Simulation summary

## Ba₃Si₄P₆ (space group P2₁/m)
DFT-r2SCAN results
root-mean-square displacement of Ba along one axis at 298 K: 0.119 Å
root-mean-square displacement of Si along one axis at 298 K: 0.086 Å
root-mean-square displacement of P along one axis at 298 K: 0.100 Å

## yttrium molybdenum oxide Y₆MoO₁₂ (space group R3̄)
DFT-r2SCAN results
root-mean-square displacement of Y along one axis at 298 K: 0.068 Å
root-mean-square displacement of Mo along one axis at 298 K: 0.059 Å
root-mean-square displacement of O along one axis at 298 K: 0.081 Å

## Yb-Cu-Al compound YbCu₄Al₈ (space group I4/mmm)
DFT-r2SCAN results
root-mean-square displacement of Yb along one axis at 298 K: 0.071 Å
root-mean-square displacement of Cu along one axis at 298 K: 0.083 Å
root-mean-square displacement of Al along one axis at 298 K: 0.079 Å

## hafnium nickel phosphide HfNi₄P₂ (space group P4₂/mnm)
DFT-r2SCAN results
root-mean-square displacement of Hf along one axis at 298 K: 0.067 Å
root-mean-square displacement of Ni along one axis at 298 K: 0.071 Å
root-mean-square displacement of P along one axis at 298 K: 0.066 Å

## strontium erbium rhodium oxide Sr₃ErRhO₆ (space group R3̄c)
DFT-r2SCAN results
root-mean-square displacement of Sr along one axis at 298 K: 0.074 Å
root-mean-square displacement of Er along one axis at 298 K: 0.061 Å
root-mean-square displacement of Rh along one axis at 298 K: 0.055 Å
root-mean-square displacement of O along one axis at 298 K: 0.081 Å

## WRu3 (space group Pmmn)
DFT-r2SCAN results
root-mean-square displacement of W along one axis at 298 K: 0.055 Å
root-mean-square displacement of Ru along one axis at 298 K: 0.053 Å

## neodymium palladium sulfide NdPd₃S₄ (space group Pm3̄n)
DFT-r2SCAN results
root-mean-square displacement of Nd along one axis at 298 K: 0.094 Å
root-mean-square displacement of Pd along one axis at 298 K: 0.093 Å
root-mean-square displacement of S along one axis at 298 K: 0.085 Å

## barium tantalum vanadium oxide Ba₃Ta₂VO₉ (space group P3̄m1)
r2SCAN+U results
root-mean-square displacement of Ba along one axis at 298 K: 0.075 Å
root-mean-square displacement of Ta along one axis at 298 K: 0.052 Å
root-mean-square displacement of V along one axis at 298 K: 0.057 Å
root-mean-square displacement of O along one axis at 298 K: 0.079 Å

## bridgmanite (MgSiO3) (space group Pnma)
DFT-r2SCAN results
root-mean-square displacement of Mg along one axis at 298 K: 0.070 Å
root-mean-square displacement of Si along one axis at 298 K: 0.049 Å
root-mean-square displacement of O along one axis at 298 K: 0.059 Å

## NiZrTeO₆ (space group P3̄1c)
r2SCAN+U results
root-mean-square displacement of Ni along one axis at 298 K: 0.082 Å
root-mean-square displacement of Zr along one axis at 298 K: 0.089 Å
root-mean-square displacement of Te along one axis at 298 K: 0.061 Å
root-mean-square displacement of O along one axis at 298 K: 0.079 Å

## copper aluminum chromium telluride CuAlCr₄Te₈ (space group F4̄3m)
r2SCAN+rVV10 results
root-mean-square displacement of Cu along one axis at 298 K: 0.111 Å
root-mean-square displacement of Al along one axis at 298 K: 0.094 Å
root-mean-square displacement of Cr along one axis at 298 K: 0.089 Å
root-mean-square displacement of Te along one axis at 298 K: 0.090 Å

## molybdenum sulfoselenide (MoSeS) (space group P3̄m1)
r2SCAN+rVV10 results
root-mean-square displacement of Mo along one axis at 298 K: 0.069 Å
root-mean-square displacement of Se along one axis at 298 K: 0.078 Å
root-mean-square displacement of S along one axis at 298 K: 0.079 Å

## NaTbP₂S₆ (space group P1̄)
DFT-r2SCAN results
root-mean-square displacement of Na along one axis at 298 K: 0.207 Å
root-mean-square displacement of Tb along one axis at 298 K: 0.106 Å
root-mean-square displacement of P along one axis at 298 K: 0.101 Å
root-mean-square displacement of S along one axis at 298 K: 0.120 Å

## uranium cobalt germanide U₂Co₃Ge (space group P6₃/mmc)
DFT-r2SCAN results
root-mean-square displacement of U along one axis at 298 K: 0.070 Å
root-mean-square displacement of Co along one axis at 298 K: 0.075 Å
root-mean-square displacement of Ge along one axis at 298 K: 0.066 Å

## Gd3Ga5O12 (space group Ia-3d)
DFT-r2SCAN results
root-mean-square displacement of Gd along one axis at 298 K: 0.063 Å
root-mean-square displacement of Ga along one axis at 298 K: 0.062 Å
root-mean-square displacement of O along one axis at 298 K: 0.071 Å

## CaHf(AsO4)2 (space group I-4m2)
DFT-r2SCAN results
root-mean-square displacement of Ca along one axis at 298 K: 0.069 Å
root-mean-square displacement of Hf along one axis at 298 K: 0.062 Å
root-mean-square displacement of As along one axis at 298 K: 0.061 Å
root-mean-square displacement of O along one axis at 298 K: 0.089 Å